DFT results

r2SCAN+D3(BJ) gives TiMoSSe3 (P3m1, no. 156) ((0001) plane strained biaxially by +0.8%) a lattice strain perpendicular to the (0001) planes of -0.366 %.

HSE06 gives ordered Mg0.4Cd0.6S0.6Se0.4 (R3m, no. 160) ((0001) plane strained biaxially by +1.5%) a lattice strain perpendicular to the (0001) planes of -1.185 %.

r2SCAN gives FeGa2Si (P63/mmc) (-1.2% biaxial strain in the (0001) plane) a lattice strain perpendicular to the (0001) planes of 0.664 %.

r2SCAN gives Rb3NbSeTe3 (R3m, no. 160) ((0001) plane strained biaxially by -1.2%) a lattice strain perpendicular to the (0001) planes of 0.956 %.